Simulation summary

Crystal & Symmetry & System & Method & Remark & Result \\
\hline
α-Al2O3 & R-3c, #167 & C–Ga defect pair (C(O)–Ga(Al)), charge +1, spin 1/2, about C1 symmetry, nucleus: O with 3 Al at 1.81 to 1.98 Å and 1 Ga at 2.08 Å, 2.56 Å from the atom with the most spin & r2SCAN on HSE06 geometries & this charge is never the stable one & quadrupole coupling eQVzz/h of ¹⁷O 2.45 MHz; net spin on the atom (in its Voronoi cell) 0.063 electrons \\
α-cristobalite SiO2(101) with 4.9 single silanols per nm² & - & band of the bend of NH bonded to Hf and N (mixed with the rock of CH3 bonded to N; the higher in wavenumber of 2 such; one mode per cell) at the reacting site after the step O-HfCl3* + Me2NNH2 → O-HfCl2(NHNMe2)* + HCl (earlier: HfCl4 binds at O-H and loses Cl as HCl), 1.6 nm² cell & rev-vdW-DF2 & such values missed their lab check in r2SCAN+rVV10; the product may have lower forms & harmonic wavenumber 1252 cm-1 \\